transition state in the aqueous cleavage of the Al-O bond of Al(OH)F(H2O)-OAl(OH)2(H2O) (a cluster model of Al2O3) by water, 3 further explicit waters, in pure water, hydrolysis; at this point: Al-O breaks and H transfer by B3LYP-D4/C-PCM => Al–O(leaving group) distance 2.666 Å, magnitude of the imaginary wavenumber 89 cm⁻¹
transition state of the gas-phase reaction Al(CH3CH(CH3)O)(CH3)2 + HOSiH2OSiH2OH → Al(OSiH2OSiH2OH)(CH3)2 + CH3CH(CH3)OH, singlet path; path: proton relay through the neighboring OH; second reactant: a molecular model of a pair of neighbouring silanols; surface modeled: silica by ωB97X-D3(BJ) => forming Al–O bond length 1.89 Å, Mayer bond order of the forming Al-O bond 0.62, H-O distance (shorter forming bond) 1.18 Å, H-O Mayer bond order (shorter forming bond) 0.51, H-O distance (longer forming bond) 1.39 Å, H-O Mayer bond order (longer forming bond) 0.31
gas-phase reaction Al(CH3CH(CH3)O)(CH3)2 + cyclo[OSiH2OSiH2] → Al(OSiH2OSiH2OCH(CH3)2)(CH3)2, second reactant: a molecular model of a siloxane ring of two Si; surface modeled: silica by ωB97X-D3(BJ) (remark: the new group bends back onto the metal, which a surface may not allow; the bond is only partly broken in the product) => Al–O distance in the product (broken bond) 1.98 Å, product Mayer bond order for the broken aluminum–oxygen bond 0.42, length of the new aluminum–oxygen bond in the reaction product 1.75 Å, Mayer bond index for the Al-O bond formed in the product 0.95, length of the new silicon–oxygen bond in the reaction product 1.69 Å, Mayer bond index for the Si-O bond formed in the product 0.88
transition state of the gas-phase reaction Al(CH3CH(CH3)O)(CH3)2 + HOSiH2OSiH2OH → Al(OSiH2OSiH2OH)(CH3CH(CH3)O)(CH3) + CH4, singlet path, step 1 of 2; path: direct proton transfer from the second OH; second reactant: a molecular model of a pair of neighbouring silanols; surface modeled: silica by ωB97X-D3(BJ) => Al-O internuclear distance for the bond formed in going from reactants to products 3.25 Å, aluminum-oxygen bond order from Mayer analysis for the bond that the reaction forms 0.08, H-C internuclear distance for the bond formed in going from reactants to products 1.51 Å, hydrogen-carbon bond order from Mayer analysis for the bond that the reaction forms 0.37, H-O internuclear distance for the bond formed in going from reactants to products 3.28 Å, hydrogen-oxygen bond order from Mayer analysis for the bond that the reaction forms 0.00
product complex of the gas-phase silylation Al(CH3CH(CH3)O)(CH3)2 + SiH4 → Al(SiH3)(CH3)2 + CH3CH(CH3)OH, singlet by ωB97X-D3(BJ) => Al-O internuclear distance for the bond broken in going from reactants to products 1.98 Å, Al–O Mayer BO (bond cleaved in the reaction) 0.45, H-Si internuclear distance for the bond broken in going from reactants to products 3.89 Å, H–Si Mayer BO (bond cleaved in the reaction) 0.00, Al-Si internuclear distance for the bond formed in going from reactants to products 2.47 Å, aluminum-silicon bond order from Mayer analysis for the bond that the reaction forms 0.84
transition state in the aqueous cleavage of the Al-O bond of Al(OH)2(H2O)-OAl(OH)2(H2O) (a cluster model of Al2O3) by water (helped by NH3), 3 further explicit waters, etchant at 1 mol/L, hydrolysis; at this point: Al-O breaks by B3LYP-D4/C-PCM => Al–O(leaving group) distance 2.610 Å, magnitude of the imaginary wavenumber 115 cm⁻¹